Simulation summary

## Sc in place of one Si atom 2.5 Å below the Si-terminated tetragonal MoSi2(112) surface
rev-vdW-DF2 results
vertical position of Sc above the clean surface's outermost atoms: -2.42 angstrom
off-site relaxation distance of scandium: 0.14 angstrom
nearest Sc–Si separation: 2.61 angstrom
nearest Sc–Mo separation: 2.70 angstrom
Bader net atomic charge Q(Sc): 1.26 e
maximum atomic displacement d_max in the host: 0.35 angstrom

## Sc in place of one Al atom in the top plane of the Al/Rh-terminated RhAl(110) surface
rev-vdW-DF2 results
vertical position of Sc above the clean surface's outermost atoms: 0.22 angstrom
off-site relaxation distance of scandium: 0.22 angstrom
nearest Sc–Rh separation: 2.68 angstrom
nearest Sc–Al separation: 3.04 angstrom
Bader net atomic charge Q(Sc): 1.44 e
maximum atomic displacement d_max in the host: 0.08 angstrom